ReThRbN4 (space group P2_1/m) | r2SCAN meta-GGA | field gradient Vzz (Rb) -2.92 ×10²¹ V/m² | field gradient's asymmetry (Rb) 0.84 | quadrupole coupling size (Rb) 9.44 MHz | highest NQR line (Rb) 5.24 MHz | field gradient Vzz (Th) 31.0 ×10²¹ V/m² | field gradient's asymmetry (Th) 0.76